Compound & Case & Functional & Remark & Result \\
\hline
monoclinic (P21/c) Hf0.5Zr0.5O2 with uncompensated vacancies on 3.12% of the O sites & clamped to the polar phase's (001) plane at -2% biaxial strain, in its own lowest orientation, one quasi-random Hf16Zr16O62 cell & HSE06 on r2SCAN+rVV10 geometries & not checked against measurements & calculated bandgap energy (counting any defect levels) 1.8 eV \\
Al$_{0.75}$Sc$_{0.25}$N with dual cation substitution by Ca (4.17%) and Si (4.17%) in the layered-hexagonal (h-BN-type) phase, layers held planar & zero external stress, random alloy modelled by one Al$_{32}$Sc$_{12}$Si$_{2}$Ca$_{2}$N$_{48}$ SQS & PBEsol & the same calculation in HSE06 missed its lab check & calculated bandgap energy (counting any defect levels) 1.8 eV \\
perovskite cell of 8 SrTiO$_{3}$ units with co-substitution of 2 Sr by Ca and 2 Ti by Hf & single stress-free SQS cell, P1 & HSE06 on r2SCAN+rVV10 geometries & not checked against measurements & calculated bandgap energy 4.0 eV \\
tetragonal (P42/nmc) Hf0.75Zr0.25O2 with Ti on 3.12% of the cation sites & stress-free, one quasi-random Hf23Zr8TiO64 cell & HSE06 on r2SCAN+rVV10 geometries & not checked against measurements & calculated bandgap energy (counting any defect levels) 5.2 eV \\
In-La co-doped wurtzite AlN with 8.33% In and 8.33% La on the cation sites & zero external stress, single Al$_{40}$In$_{4}$La$_{4}$N$_{48}$ SQS cell, concerted ferroelectric switching via layered hexagonal geometry & HSE06 on r2SCAN+rVV10 geometries & - & calculated bandgap energy (at the transition state) 3.2 eV \\
cubic rocksalt (B1) AlN with gallium and lutetium substituting 8.33% and 8.33% of the cations, respectively & zero external stress, random alloy modelled by one Al$_{40}$Ga$_{4}$Lu$_{4}$N$_{48}$ SQS & r2SCAN & the same calculation in HSE06 missed its lab check & calculated bandgap energy (counting any defect levels) 3.7 eV \\
w-ZnO with 12.5% La and 6.25% compensating vacancies on the cation sublattice & zero external stress, single Zn$_{39}$La$_{6}$O$_{48}$ SQS cell, lowest-lying free (unconstrained) switching path found, 48-f.u. cell & HSE06 on r2SCAN+rVV10 geometries & - & calculated bandgap energy (at the transition state) 2.7 eV \\
polar orthorhombic (Pca21) HfO2 with Tm on 6.25% of the cation sites and compensating vacancies on 1.56% of the O sites & stress-free, one quasi-random Hf30Tm2O63 cell, uniform polarization reversal with the polar and spacer layers swapping roles & HSE06 on r2SCAN+rVV10 geometries & another path to the same state is lower; 4f levels left out & calculated bandgap energy (at the transition state) 5.2 eV \\
Mg-V co-doped wurtzite AlN with 25% Mg and 12.5% V on the cation sites & zero external stress, random alloy modelled by one Al$_{30}$Mg$_{12}$V$_{6}$N$_{48}$ SQS & HSE06 on r2SCAN+rVV10 geometries & this method missed its lab check & calculated bandgap energy (counting any defect levels) 1.4 eV \\
antipolar orthorhombic (Pbca) HfO2 with Sc on 6.25% of the cation sites and compensating vacancies on 1.56% of the O sites & clamped to the polar phase's (111) plane at +1% biaxial strain, in its own lowest orientation, one quasi-random Hf30Sc2O63 cell & r2SCAN+rVV10 & not checked against measurements & calculated bandgap energy (counting any defect levels) 3.9 eV \\
Mg-Zr co-doped wurtzite AlN with 16.7% Mg and 16.7% Zr on the cation sites & ε = 0% (biaxial), (0001) film, Al$_{32}$Mg$_{8}$Zr$_{8}$N$_{48}$ SQS supercell, collective wurtzite-to-wurtzite inversion via the layered-hexagonal geometry & HSE06 on r2SCAN+rVV10 geometries & - & calculated bandgap energy (at the transition state) 1.7 eV \\
tetragonal (P42/nmc) Hf$_{0.5}$Zr$_{0.5}$O$_{2}$ co-doped with 3.12 at.% Si and 3.12 at.% Ce (cation basis) & zero external stress, random alloy modelled by one Hf$_{15}$Zr$_{15}$SiCeO$_{64}$ SQS & HSE06 & not checked against measurements; the tetragonal cell is distorted, and is tetragonal only on average & calculated bandgap energy (counting any defect levels) 4.2 eV \\
monoclinic Hf$_{0.5}$Zr$_{0.5}$O$_{2}$ (P21/c) alloyed with Mg and Ta at 6.25% and 12.5% of the metal sites, respectively & zero external stress, random alloy modelled by one Hf$_{13}$Zr$_{13}$Ta$_{4}$Mg$_{2}$O$_{64}$ SQS & HSE06 on r2SCAN+rVV10 geometries & not checked against measurements & calculated bandgap energy (counting any defect levels) 5.1 eV \\
ZnO with dual cation substitution by Li (16.7%) and Sc (16.7%) in the layered-hexagonal (h-BN-type) phase, layers held planar & zero external stress, random alloy modelled by one Zn$_{32}$Li$_{8}$Sc$_{8}$O$_{48}$ SQS & r2SCAN & the same calculation in HSE06 missed its lab check & calculated bandgap energy (counting any defect levels) 1.6 eV \\
antipolar orthorhombic (Pbca) HfO$_{2}$ co-doped with 6.25 cat.% Al and 6.25 cat.% Nb & -2% biaxial strain relative to the polar phase's (001) plane, lowest-energy orientation for this phase, one Hf$_{28}$Al$_{2}$Nb$_{2}$O$_{64}$ SQS cell & HSE06 on r2SCAN+rVV10 geometries & not checked against measurements & calculated bandgap energy (counting any defect levels) 4.6 eV \\
anatase TiO$_{2}$ supercell of 16 formula units with 1 Y and 1 V substituting for Ti & stress-free P1 structure, lowest-energy arrangement identified & DD-PBE0 on r2SCAN+rVV10 geometries & not checked against measurements & calculated bandgap energy 3.4 eV \\
antipolar orthorhombic (Pbca) HfO2 with La on 6.25% of the cation sites, compensating vacancies on 1.56% of the O sites and uncompensated vacancies on 1.56% of the O sites & stress-free, one quasi-random Hf30La2O62 cell & r2SCAN & not checked against measurements & calculated bandgap energy (counting any defect levels) 0.7 eV \\
HfO$_{2}$ in the polar orthorhombic Pca2_1 structure with Sr replacing 3.12% of the cations and O vacancies on 1.56% (compensating) and 1.56% (uncompensated) of the O sites & zero external stress, single Hf$_{31}$SrO$_{62}$ SQS cell, lowest-lying free (unconstrained) switching path found, 32-f.u. cell & HSE06 on r2SCAN+rVV10 geometries & - & calculated bandgap energy (at the transition state) 2.6 eV \\
wurtzite Al$_{0.67}$Sc$_{0.33}$N co-doped with 4.17% C and 4.17% O on the anion sublattice & zero external stress, single Al$_{32}$Sc$_{16}$C$_{2}$N$_{44}$O$_{2}$ SQS cell, lowest-lying free (unconstrained) switching path found, 48-f.u. cell & HSE06 on r2SCAN+rVV10 geometries & - & calculated bandgap energy (at the transition state) 3.2 eV \\
wurtzite AlN with Mg on 16.7% of the cation sites and Si on 16.7% of the cation sites & (0001) film at -1% biaxial strain, one quasi-random Al32Mg8Si8N48 cell, uniform polarization reversal through the layered hexagonal structure & HSE06 on r2SCAN+rVV10 geometries & - & calculated bandgap energy (at the transition state) 4.3 eV \\
Be-Hf co-doped wurtzite GaN with 8.33% Be and 8.33% Hf on the cation sites & zero external stress, random alloy modelled by one Ga$_{40}$Be$_{4}$Hf$_{4}$N$_{48}$ SQS & HSE06 & this method missed its lab check & calculated bandgap energy (counting any defect levels) 3.2 eV \\
Sc,Mo:HfO$_{2}$, orthorhombic Pbcn, 6.25% Sc + 3.12% Mo on cation sites & zero external stress, random alloy modelled by one Hf$_{29}$Sc$_{2}$MoO$_{64}$ SQS & LDA & not checked against measurements & calculated bandgap energy (counting any defect levels) 2.4 eV \\
CdI$_{2}$-type ZnBr$_{2}$ layer stacked antiparallel on ZrS$_{2}$ in the AbC AcB configuration & stacking sequence read from the bottom up, capital letters denote anions, lattice-matched by strain & HSE06 on r2SCAN+rVV10 geometries & not checked against measurements & calculated bandgap energy 2.1 eV \\
Hf$_{0.5}$Zr$_{0.5}$O$_{2}$ (Pca2₁) & (011) layer under equibiaxial strain of +3%, one Hf$_{16}$Zr$_{16}$O$_{64}$ special quasi-random cell, domain-wall-free polarization reversal through the tetragonal phase & HSE06 on r2SCAN+rVV10 geometries & the tetragonal structure is distorted & calculated bandgap energy (at the transition state) 6.1 eV \\